Compound & Space group & Theory & Absorption of a small sphere in water (400 to 700 nm) [μm²/μm³] & Absorption of a small sphere in water (700 to 1350 nm) [μm²/μm³] \\
\hline
monoclinic Sc₃O₂Se₂ & C2/m, #12 & DFT (r2SCAN) & 3.6 & 14 \\
orthorhombic Y₃IrO & Cmcm, #63 & DFT (r2SCAN) & 20 & 7.6 \\